Computed values

Crystal; Case; Functional; Remark; Result
CH3CH2C(ads) on TiN(100) with N/Ti termination; -; rev-vdW-DF2; this method missed its lab check; E_form using CH4 gas and H2 gas as references 3.44 eV
bare Ru(0001); "reaction PhSH → SPh* + H* (by S-H scission; PhSH = benzenethiol), 1.01 nm² cell"; optB88-vdW//r²SCAN+rVV10; "r2SCAN+rVV10 missed its lab check on barriers; the saddle may be that of another motion"; "activation barrier relative to the adsorbed state 0.06 eV; TS energy relative to separated reactants -2.71 eV"
Si–H oxidation in Si(SiH3)3–H (Si model cluster) by ClO⁻(aq); 3 extra explicit H2O, [etchant] = 1 M, multistep oxidation pathway; ωB97M-V/SMD//B3LYP-D4; this method missed its lab check; "complexation free energy at 25 °C (reactant complex minus separated reactants) 34.3 kJ mol⁻¹; Gibbs free energy of the first transition state (Si-O bond formation) relative to the separated reactants at 25 °C 55.9 kJ mol⁻¹; Gibbs energy of the addition intermediate at 25 °C measured from the isolated reactants 52.4 kJ mol⁻¹; Gibbs energy of the second transition state relative to the separated reactants (H-O forms, Si-H breaks and O-Cl breaks, 25 °C) 98.1 kJ/mol; ΔG_PC relative to isolated reactants (T = 25 °C) -355.4 kJ mol⁻¹"
WF6 adsorbed on an amorphous Si2N2O surface terminated with 1.7 NH2, 3.4 OH and 3.4 NH groups per nm²; intact molecule, surface coverage 0.85 nm^-2; r²SCAN+rVV10; "one small patch, and a learned potential made the glass; the surface is metastable, as it has a lower form; a bond of the surface opens"; "Bader net charge on the adsorbed molecule or its fragments -0.44 e; vacuum energy level shift on adsorption 1.12 eV"
bare (110) face of molybdenum; "reaction HfCl4 → HfCl3* + Cl* at a full inhibitor layer of butanal (bound by butanal → C4H7O* + ½ H2; 5.9 per nm²), 1.54 nm² periodic slab, gas held at 10 Pa"; transition-state theory on rev-vdW-DF2//r²SCAN+rVV10; "not checked against measurements; from a constrained structure, not a true saddle; includes a rearrangement of the surface; the top may be a constrained point on the way into the layer; with estimated vibrations"; "Arrhenius activation energy of the surface reaction starting from the adsorbed state at 250 °C 0.99 eV; log10(k/s⁻¹) from the adsorbed state at 250 °C 3.3; log₁₀ of the forward reaction rate per surface site (s⁻¹) at 250 °C, back reaction ignored -6.1"
O-covered Ir(111) (0.25 ML, fcc sites, 2×2); "Ga atom (in CH3Ga; bonded to C, and to 3 Ir of the surface) of reacted GaMe3 (split into CH3Ga (on Ir) and 2 × CH3 (on Ir)), 0.98 nm⁻² coverage"; r²SCAN on r²SCAN+rVV10 geometries; other products may be lower; "Bader charge on Ga in the ground state 0.99 e; Q_Bader of Ga (final state, incl. core-hole charge) 0.99 e; increase in the adsorbate's Bader electron population with the core hole (an overestimate of the charge transfer) 0.98"
Al/Co-terminated CoAl(110) with one Al atom 4.1 Å below the surface replaced by Sn; -; BEEF-vdW on rescaled rev-vdW-DF2 geometries; the same calculation in rev-vdW-DF2 missed its lab check on pure metals; E_f(Sn_Al) with μ_Sn from solid α-Sn and μ_Al from solid Al 2.00 eV
bare W(110); inhibitor layer of iodoethane (bound by EtI → C2H4* + I* + ½ H2), 1.48 nm² cell, 0.7 molecules per nm²; r²SCAN+rVV10; the first product reacted further; electron work function 4.39 eV
aqueous cleavage of the B-N bond of B(OH)2-NHB(NH2)2 (a cluster model of boron nitride) by water (helped by H3PO4); associative pathway, 3 additional explicit waters, etchant concentration 1 mol/L; r²SCAN-D4/SMD//B3LYP-D4; "this method missed its lab check; the change with temperature is unreliable"; "log₁₀(k_TST/s⁻¹) per bond (80 °C, [etchant] = 1 M) 6.0; log₁₀(k_TST/s⁻¹) per bond (160 °C, [etchant] = 1 M) 5.6"
amorphous WO3 with 4.1 OH/nm² (model of the native oxide on W); "MoCl5 adsorbed on a full inhibitor layer of butylphosphonic acid (bound by BuPO3H2 + OH* → PC4H10O3* + H2O; 1.4 per nm²), less one molecule per cell,, 1.46 nm² periodic slab, gas held at 10 Pa"; transition-state theory on optB88-vdW//r²SCAN+rVV10; "not checked against measurements; one patch of a glass that a learned potential made; with estimated vibrations"; log10 of the equilibrium fractional coverage of the molecular (non-dissociated) precursor state at 400 °C, ignoring its reactions -6.3
Cu2O(100) with 5.6 bridging OH/nm² (model of native copper oxide); "reaction O-H* + MoCl5 → O-MoCl4* + HCl at a full inhibitor layer of aniline (bound by aniline + OH* → C6H6N* + H2O; 4.2 per nm²), 1.43 nm² periodic slab, gas held at 10 Pa"; transition-state theory on r²SCAN+rVV10; "not checked against measurements; the adsorbed precursor is ionized, so this holds only at about one per cell; with estimated vibrations"; "log10(r_net / s⁻¹) per site at 250 °C, competing reactions neglected -11.9; log10(r_net / s⁻¹) per site at 400 °C, competing reactions neglected -9.3; log10(r_net / s⁻¹) per site at 550 °C, competing reactions neglected -7.5"
CH3O adlayer on the Si-terminated MoSi2(112) surface (tetragonal phase); 1.24 nm² surface supercell; optB88-vdW//rev-vdW-DF2; not checked against measurements; "mean formation energy per adsorbate at 0.8 per nm², referenced to CH4(g), H2O(g) and H2(g) -0.44 eV; mean formation energy per adsorbate at 2.4 per nm², referenced to CH4(g), H2O(g) and H2(g) -0.41 eV; mean formation energy per adsorbate at 4.8 per nm², referenced to CH4(g), H2O(g) and H2(g) -0.39 eV"